Computed values

With hybrid DFT (HSE06), we obtain for Ba on Hf's site next to F on O's site in monoclinic HfO2 (space group P21/c) (remark: the host may rearrange around Ba_Hf(0)) a pairing energy for neutral defects (isolated defects minus complex) of 4.74 eV.